Calculated properties

rock-salt NV
functional: r2SCAN+rVV10//rev-vdW-DF2
remark: not checked against measurements; has imaginary modes
harmonic-phonon reaction free energy for formation from solid V and N2 gas (200 °C, 1 bar): -1.060 eV/atom
harmonic-phonon reaction free energy for formation from solid V and N2 gas (300 °C, 1 bar): -1.024 eV/atom
harmonic-phonon reaction free energy for formation from solid V and N2 gas (400 °C, 1 bar): -0.989 eV/atom

NbI5 [P-1]
functional: r2SCAN+rVV10//rev-vdW-DF2
remark: not checked against measurements; has imaginary modes
harmonic-phonon reaction free energy for formation from solid Nb and I2 gas (200 °C, 1 bar): -0.537 eV/atom
harmonic-phonon reaction free energy for formation from solid Nb and I2 gas (300 °C, 1 bar): -0.474 eV/atom
harmonic-phonon reaction free energy for formation from solid Nb and I2 gas (400 °C, 1 bar): -0.413 eV/atom

sigma-AlTa2
functional: rev-vdW-DF2
remark: not checked against measurements
harmonic formation free energy at 200 °C: -0.211 eV/atom
harmonic formation free energy at 300 °C: -0.206 eV/atom
harmonic formation free energy at 400 °C: -0.201 eV/atom

Nb5P3 [Pnma, #62]
functional: r2SCAN+rVV10//rev-vdW-DF2
remark: not checked against measurements
ΔG_f at T = 200 °C (harmonic, reference states: solid Nb, black P): -0.974 eV/atom
ΔG_f at T = 300 °C (harmonic, reference states: solid Nb, black P): -0.967 eV/atom
ΔG_f at T = 400 °C (harmonic, reference states: solid Nb, black P): -0.961 eV/atom

D011 Al3Ni
functional: rev-vdW-DF2
remark: not checked against measurements
harmonic formation free energy at 200 °C: -0.403 eV/atom
harmonic formation free energy at 300 °C: -0.400 eV/atom
harmonic formation free energy at 400 °C: -0.397 eV/atom

alpha-AlF3 [R-3c]
functional: rev-vdW-DF2
remark: not checked against measurements
harmonic-phonon reaction free energy for formation from solid Al and F2 gas (200 °C, 1 bar): -3.332 eV/atom
harmonic-phonon reaction free energy for formation from solid Al and F2 gas (300 °C, 1 bar): -3.265 eV/atom
harmonic-phonon reaction free energy for formation from solid Al and F2 gas (400 °C, 1 bar): -3.199 eV/atom

F4Hf [C2/c, #15]
functional: optB88-vdW//rev-vdW-DF2
remark: not checked against measurements; has imaginary modes
harmonic-phonon reaction free energy for formation from solid Hf and F2 gas (200 °C, 1 bar): -3.606 eV/atom
harmonic-phonon reaction free energy for formation from solid Hf and F2 gas (300 °C, 1 bar): -3.539 eV/atom
harmonic-phonon reaction free energy for formation from solid Hf and F2 gas (400 °C, 1 bar): -3.474 eV/atom

CrB-type AlHf [Cmcm, #63]
functional: optB88-vdW//rev-vdW-DF2
remark: not checked against measurements
harmonic formation free energy at 200 °C: -0.377 eV/atom
harmonic formation free energy at 300 °C: -0.373 eV/atom
harmonic formation free energy at 400 °C: -0.369 eV/atom

Al5Co2 [P6_3/mmc, #194]
functional: optB88-vdW//rev-vdW-DF2
remark: not checked against measurements
harmonic formation free energy at 200 °C: -0.449 eV/atom
harmonic formation free energy at 300 °C: -0.444 eV/atom
harmonic formation free energy at 400 °C: -0.439 eV/atom

IrF3 [R-3c]
functional: rev-vdW-DF2
remark: not checked against measurements
harmonic-phonon reaction free energy for formation from solid Ir and F2 gas (200 °C, 1 bar): -1.019 eV/atom
harmonic-phonon reaction free energy for formation from solid Ir and F2 gas (300 °C, 1 bar): -0.956 eV/atom
harmonic-phonon reaction free energy for formation from solid Ir and F2 gas (400 °C, 1 bar): -0.894 eV/atom

hexagonal Cu3P
functional: RPBE//rev-vdW-DF2
remark: not checked against measurements
ΔG_f at T = 200 °C (harmonic, reference states: solid Cu, black P): -0.072 eV/atom
ΔG_f at T = 300 °C (harmonic, reference states: solid Cu, black P): -0.080 eV/atom
ΔG_f at T = 400 °C (harmonic, reference states: solid Cu, black P): -0.088 eV/atom

α-Br3Ti
functional: rev-vdW-DF2
remark: not checked against measurements; has imaginary modes; open d shells are described poorly without a U
harmonic-phonon reaction free energy for formation from solid Ti and Br2 gas (200 °C, 1 bar): -1.182 eV/atom
harmonic-phonon reaction free energy for formation from solid Ti and Br2 gas (300 °C, 1 bar): -1.125 eV/atom
harmonic-phonon reaction free energy for formation from solid Ti and Br2 gas (400 °C, 1 bar): -1.068 eV/atom

ε-H2Ti
functional: rev-vdW-DF2
remark: not checked against measurements
harmonic-phonon reaction free energy for formation from solid Ti and H2 gas (200 °C, 1 bar): -0.264 eV/atom
harmonic-phonon reaction free energy for formation from solid Ti and H2 gas (300 °C, 1 bar): -0.214 eV/atom
harmonic-phonon reaction free energy for formation from solid Ti and H2 gas (400 °C, 1 bar): -0.164 eV/atom

Ru2Si [Pnma, #62]
functional: RPBE//rev-vdW-DF2
remark: not checked against measurements
harmonic formation free energy at 200 °C: -0.387 eV/atom
harmonic formation free energy at 300 °C: -0.388 eV/atom
harmonic formation free energy at 400 °C: -0.390 eV/atom

I8Pt3 [P4_12_12, #92]
functional: optB88-vdW//rev-vdW-DF2
remark: not checked against measurements
harmonic-phonon reaction free energy for formation from solid Pt and I2 gas (200 °C, 1 bar): -0.178 eV/atom
harmonic-phonon reaction free energy for formation from solid Pt and I2 gas (300 °C, 1 bar): -0.121 eV/atom
harmonic-phonon reaction free energy for formation from solid Pt and I2 gas (400 °C, 1 bar): -0.065 eV/atom

F3V [R-3c, #167]
functional: r2SCAN+rVV10//rev-vdW-DF2
remark: not checked against measurements; open d shells are described poorly without a U
harmonic-phonon reaction free energy for formation from solid V and F2 gas (200 °C, 1 bar): -3.003 eV/atom
harmonic-phonon reaction free energy for formation from solid V and F2 gas (300 °C, 1 bar): -2.941 eV/atom
harmonic-phonon reaction free energy for formation from solid V and F2 gas (400 °C, 1 bar): -2.880 eV/atom